According to mBEEF, Y2Al3Si2 (C2/m, #12) has a calculated VBM–CBM gap of 0.00 eV. According to M05, Cd5HgSTe5 (Pmm2, #25) has a calculated lowest direct band-gap energy E_dir of 2.112 eV and a median optical transition energy of 6.065 eV. According to HSE06, Ba5N4 (Cmce, #64) has a calculated lowest direct band-gap energy E_dir of 1.381 eV. At the HSE06+D3 level, C6F4I2 (P21/c) (+2% biaxial strain in the (001) plane) shows a maximum distance from F to its first-shell neighbors of 1.338 angstrom. At the PET-MAD-S 1.6 (machine-learned potential) level, In4Sb (P-3m1, #164) shows a ΔHf of 0.07 eV per atom. According to PBEsol, K2TiFCl4 (P4/mmm, #123) has a calculated VBM–CBM gap of 0.00 eV. At the PBEsol level, LiZrCoSi (P4_2/mmc, #131) shows a volume of 13.2 Å³/atom. At the HSE06 level, HgSbSe2I (C2/m, #12) shows a mean bond length between the Hg site and its 6 nearest neighbours of 3.024 angstrom. At the HSE06 level, ordered Mg0.25Hg0.75S (R3m, #160) (uniaxially strained by +2% along [1-100]) shows a volume of 25.3 Å³/atom. According to MACE-MPA-0 (machine-learned potential), Ru10CuPd (P-6m2, #187) has a volume of 13.9 Å³/atom. According to PBEsol, TaV2Mo3 (I4/mmm, #139) has a volume of 14.8 Å³/atom. At the HSEsol level, CaIrPb2 (Cmcm, #63) ((001) in-plane biaxial strain of +1%) shows a calculated VBM–CBM gap of 0.00 eV. According to HSE06, Ti2GeAs3 (P-4m2, #115) has a ΔHf of -0.66 eV per atom. At the r²SCAN level, Mn7Ru (I4/mmm, #139) shows a magnetic moment per atom of 0.28 μB per atom. At the HSE06 level, Cs2NiBrCl5 (I4mm) (remark: doubtful: the cell may not be fully relaxed) shows an electron effective mass m* of 1.16 m_0. At the LDA level, In2CoNiSn2 (R3m, #160) (under biaxial strain of +1.6% in the (11-20) plane, other dimensions fixed) shows a density of states within about 0.2 eV of the Fermi energy of 0.600 states/eV per atom, a strain-induced change in total energy of 7.507 meV per atom and an average of the two in-plane principal stresses (tension taken as positive) of 3.595 GPa.